Simulation summary

AsGa3PSb in Cm, #8, (010) surface, 6.2 Å film by PBE0@PBE -> E_vac − E_CBM 4.1 eV